Calculated properties

When MgZnHg2SeTe3 (space group Amm2) is calculated with PET-OMat-S (machine-learned potential), the bulk elastic modulus is 37 GPa.